Calculated properties

| crystal | space group | functional | depth of the opposite-spin VBM below the overall VBM [eV] | opposite-spin conduction band edge above the CBM [eV] |
|---|---|---|---|---|
| orthorhombic Tb3CrSe6 | Pnnm | r²SCAN | 0.04 | 0.25 |
| monoclinic RbMnHP3O10 | C2 | r²SCAN+U | 1.01 | 2.51 |
| LaRhSbO6 | P312 | r²SCAN | 0.24 | 2.14 |
| monoclinic K2Ni(CO3)2·4H2O | P21/c | r²SCAN+U+rVV10 | 0.41 | 0.58 |
| Y4MgMn3O12 | P-1 | r²SCAN+U | 1.87 | 1.49 |
| tetragonal AcPaMo2O8 | I-4 | r²SCAN+U | 1.87 | 0.15 |
| monoclinic MgRhF6 | C2/m | r²SCAN+rVV10 | 0.23 | 2.08 |
| monoclinic Tl2UPu2S6 | C2/m | r²SCAN+rVV10 | 1.47 | 0.77 |